Simulation summary

crystal  symmetry  case  functional  density of states within about 0.2 eV of the Fermi energy [states/eV per atom]
CuAsS  P3̄m1  in the CuAsSe lattice  optB86b-vdW  0.312